First-principles data

DFT-r2SCAN gives a sheet of FeTaSe4 (+3.6% uniaxial strain along a shortest lattice vector, other dimensions held) an electronic DOS in a window of about ±0.2 eV centered on the Fermi energy of 0.254 states/eV per atom, a strain-induced change in total energy of 12.59 meV/atom and an in-plane uniaxial stress (+ tensile, − compressive) of 3.346 N/m.

GFN1-xTB (tight binding) predicts that a sheet of NbSe2 (+1% uniaxial strain in its plane, at right angles to a shortest lattice vector) has an electronic DOS in a window of about ±0.2 eV centered on the Fermi energy of 1.163 states/eV per atom, a strain-induced change in total energy of -20.15 meV/atom and an in-plane uniaxial stress (+ tensile, − compressive) of -1.321 N/m.

WC gives PtCuAl (space group P3m1, trigonal) (keeping the NiCuAl lattice) an electronic DOS in a window of about ±0.2 eV centered on the Fermi energy of 0.441 states/eV per atom and an average electron speed at the Fermi level of 7.255 10⁵ m/s.

DFT-PBEsol predicts that BAl2Sb2As (space group P3m1, trigonal) has an electronic DOS in a window of about ±0.2 eV centered on the Fermi energy of 0.099 states/eV per atom, a VRH shear modulus G of 27.01 GPa, a polycrystalline Young's modulus (Hill) of 70.81 GPa, an elastic tensor component C11 of 85.90 GPa, an elastic tensor component C12 of 46.35 GPa and an elastic tensor component C13 of 39.41 GPa.

DFT-PBE predicts that ordered Zr0.25Ti0.75N (space group Pm-3m, cubic) has an electronic DOS in a window of about ±0.2 eV centered on the Fermi energy of 0.417 states/eV per atom.

PW91 predicts that a two-dimensional structure of NbTe2 (keeping the MoTe2 lattice) has an electronic DOS in a window of about ±0.2 eV centered on the Fermi energy of 1.223 states/eV per atom.

DFT-r2SCAN predicts that NbNiAl2 (space group I-4m2, tetragonal) (+1.5% biaxial strain parallel to (001)) has an electronic DOS in a window of about ±0.2 eV centered on the Fermi energy of 0.814 states/eV per atom, a strain-induced change in total energy of 4.041 meV/atom and a mean in-plane stress σ_∥ (positive = tensile) of 3.081 GPa.

r2SCAN+D3(BJ)-ATM+SOC predicts that ordered SnS0.5SeTe0.5 (space group P3m1, trigonal) (at p = 6 GPa) has an electronic DOS in a window of about ±0.2 eV centered on the Fermi energy of 0.469 states/eV per atom.